* Zr2Ti2CrN5 [I4mm], (110) surface, 8.7 Å film: MS-B86bl (remark: not the ground state; doubtful: it includes the strain energy of another functional's geometry) surface energy γ 1.0 J/m2
* tetragonal Hf4 N5 Ti1(001) surface [I4/m, No. 87], 4.5-Å-thick slab: HSE06 (remark: doubtful: it includes the strain energy of another functional's geometry) surface energy γ 1.6 J/m2
* trigonal C1 N2 O2 Y2(11-20) surface [P-3m1, No. 164], 9.2-Å-thick slab: HSE12 (remark: doubtful: it includes the strain energy of another functional's geometry) surface energy γ 1.1 J/m2
* monoclinic Al2 Cu2 Ni1(010) surface [Cm, No. 8], 5.3-Å-thick slab: HSE06 (remark: doubtful: it includes the strain energy of another functional's geometry) surface energy γ 1.7 J/m2
* monoclinic B1 In1 N1 P1(010) surface [Cm, No. 8], 4.5-Å-thick slab: PET-MAD-S 1.6 (machine-learned potential) (remark: doubtful: the cells may differ in a second way, such as a distortion that only some of them made, so their differences needn't come from the stated change) surface energy γ 0.3 J/m2
* monoclinic Br1 H1 In1(010) surface [C2/m, No. 12], 13.1-Å-thick slab: TM (remark: doubtful: it includes the strain energy of another functional's geometry) surface energy γ 0.1 J/m2
* hexagonal Al3 La3 Si2 Zn1(10-10) surface [P-62m, No. 189], 6.2-Å-thick slab: r2SCAN+SOC (remark: doubtful: it includes the strain energy of another functional's geometry) surface energy γ 1.0 J/m2
* tetragonal Nb1 Si1 Y1(100) surface [P4/nmm, No. 129], 7.9-Å-thick slab: HSE06 (remark: doubtful: it includes the strain energy of another functional's geometry) surface energy γ 1.9 J/m2
* Pd5Ni [P4/mmm], (101) surface, 10.6 Å film: MEAM (force field) surface energy γ 1.7 J/m2
* tetragonal Cl4 Cs2 O2 Ru1(100) surface [I4/mmm, No. 139], 3.6-Å-thick slab: GGA-PBEsol surface energy γ 0.1 J/m2
* hexagonal C1 Mo1 Nb1 Ru1(11-20) surface [P-6m2, No. 187], 7.5-Å-thick slab: PET-MAD-S 1.6 (machine-learned potential) surface energy γ 2.7 J/m2
* ZrPtGe [P63mc], (11-20) surface, 8.6 Å film: LDA (remark: doubtful: it includes the strain energy of another functional's geometry) surface energy γ 2.1 J/m2